Computed values

| Compound | Symmetry | Method | Remark | Result |
|---|---|---|---|---|
| La4Pt3Te | Cmcm, orthorhombic | r2SCAN+rVV10 | - | magnetic moment 0.00 μ_B/atom |
| RbCu5V3O13 | P-1, triclinic | r2SCAN+U | - | ΔE_f -1.67 eV/atom |
| CaAs2P | P-1, triclinic | r2SCAN meta-GGA | without scattering by electrons | aa component of the lattice thermal conductivity tensor at 300 K (BTE with r2SCAN force constants) 2.60 W/(m K); b-axis lattice thermal conductivity at 300 K from the Boltzmann transport equation with r2SCAN 3.16 W/(m K); c-axis lattice thermal conductivity at 300 K from the Boltzmann transport equation with r2SCAN 4.29 W/(m K); mean κ_lat at 300 K with no phonon–isotope scattering (r2SCAN phonon BTE) 3.27 W/(m K); largest principal value of the r2SCAN BTE lattice thermal conductivity tensor at 300 K 4.34 W/(m K) |
| ZrNb3N4 | Pm-3m, cubic | r2SCAN meta-GGA | - | density ρ 8.00 g/cm³; energy relative to the most stable decomposition products 185 meV atom⁻¹; atomisation energy per atom 6.82 eV/atom; DOS at the Fermi level 0.45 per eV per atom |
| Cu2HgGeTe2Se2 | C2, monoclinic | HSE06 hybrid DFT | - | computed direct band gap 0.42 eV |
| In3GaTe4(110) | I-42m, tetragonal | r2SCAN meta-GGA | may be polar | γ_surf 0.33 J/m² |
| Ti2Mo2C3 | C2/m, monoclinic | DFT (PBEsol) | - | modulus of rigidity (G) 163 GPa; Young modulus 401 GPa |
| TmCuO2 | P3m1, trigonal | r2SCAN meta-GGA | - | volume 12.9 A^3/atom |
| Pd5AlSe2 | I4/mmm, tetragonal | r2SCAN meta-GGA | - | intrinsic resistivity at 300 K 68.7 μΩ·cm |
| GaPSe2S2 | C2, monoclinic | HSEsol | - | volume 23.9 A^3/atom |
| Y3ScS6 | P21/m, monoclinic | r2SCAN+rVV10 | - | density ρ 3.81 g/cm³; energy relative to the most stable decomposition products 8 meV atom⁻¹; atomisation energy per atom 5.93 eV/atom |
| Ti2WIn | P4/mmm, tetragonal | Eliashberg theory (on r2SCAN's linear response, with PBEsol's spin-orbit correction) | - | λ⟨ω²⟩ 209 meV²; Allen-Dynes logarithmic average frequency ω_ln (r2SCAN, any SOC correction included) 18.3 meV |
| Mn12Fe17 | I-43m, cubic | r2SCAN meta-GGA | - | largest atomic magnetic moment 3.05 μB; J_s 1.49 T; magnitude of the spin polarization at the Fermi level 37 %; lowest energy among non-FM spin configurations, referenced to FM -98 meV per magnetic atom |
| BaAu2O4 | I41/a, tetragonal | r2SCAN+U | - | bulk modulus B 104 GPa |
| Y2NiGe6 | Cmce, orthorhombic | r2SCAN meta-GGA | - | modulus of rigidity (G) 72 GPa; Young modulus 174 GPa |
| Hf4CN3 | R-3m, rhombohedral | r2SCAN meta-GGA | - | frequency of the lowest-lying optic mode at the zone centre 91 cm-1; highest Γ-point phonon frequency without LO–TO splitting 622 cm-1 |